[r2SCAN+rVV10] Ca2MgSn3Te6 in C2/m: electron band mass = 0.48 m₀
[r2SCAN+rVV10] RbAg2VS4 in Ama2: electron band mass = 5.00 m₀
[r2SCAN+rVV10] Rb2NaAlCl6 in Fm-3m: electron band mass = 0.47 m₀
[r2SCAN] TaN in I41md: electron band mass = 0.49 m₀
[r2SCAN] Fr2NaScF6 in Fm-3m: electron band mass = 24.00 m₀
[r2SCAN] Sr2InZrS5 in Cmc2_1: electron band mass = 0.58 m₀
[r2SCAN+rVV10] RbScIn2Br6 in R-3: electron band mass = 3.70 m₀
[r2SCAN+U] Mn(HF2)2 in Fddd: electron band mass = 0.54 m₀
[r2SCAN+rVV10] Rb3LaPm2S6 in C2/m: electron band mass = 0.60 m₀
[r2SCAN] Am2Ge2O7 in Fd-3m: electron band mass = 5.30 m₀
[r2SCAN+U] EuCoO3 perovskite: electron band mass = 6.30 m₀
[r2SCAN+U] RaGd2CoO5 in Immm: electron band mass = 0.86 m₀
[r2SCAN+rVV10] CsAg3ZrSe4 in P-43m: electron band mass = 0.31 m₀
[r2SCAN+rVV10] NbHTe2 in R3m: electron band mass = 0.50 m₀
[r2SCAN] La3NbO7 in C2221: electron band mass = 1.40 m₀
[r2SCAN+rVV10] AlTeS3 in P2_1/c: electron band mass = 0.25 m₀
[r2SCAN+U] CoGaAlO4 in P4_1: electron band mass = 0.36 m₀
[r2SCAN] CdBeSe2 in Pna2_1: electron band mass = 0.20 m₀
[r2SCAN+rVV10] RhSiTe3 in R-3: electron band mass = 0.33 m₀
[r2SCAN] BaBi6O4(AsO4)4 in P-1: electron band mass = 1.20 m₀
[r2SCAN+rVV10] K3ScP2 in Ibam: electron band mass = 0.66 m₀
[r2SCAN+rVV10] Sr3Ga2Sb4 in C2/c: electron band mass = 0.41 m₀
[r2SCAN+U] Bi2MnCrO6 in P1: electron band mass = 1.00 m₀
[r2SCAN+rVV10] RbCuPaS3 in Cmcm: electron band mass = 6.00 m₀
[r2SCAN] LiSrCuO2 in P2/c: electron band mass = 0.66 m₀
[r2SCAN+U] chromium niobate in Pbcn: electron band mass = 1.30 m₀
[r2SCAN] Li4CePu3S8 in R-3m: electron band mass = 14.00 m₀
[r2SCAN+U] Na3Ba2UO6 in C2/m: electron band mass = 2.30 m₀
[r2SCAN+rVV10] TlPdUSe3 in Cmcm: electron band mass = 3.30 m₀
[r2SCAN+rVV10] Cs2PaS3 in C2/m: electron band mass = 3.90 m₀
[r2SCAN+U+rVV10] CsFeInCl6 in C2: electron band mass = 10.00 m₀
[r2SCAN] ordered Rb0.5Li0.5NdMo2O8 in C2/c: electron band mass = 15.00 m₀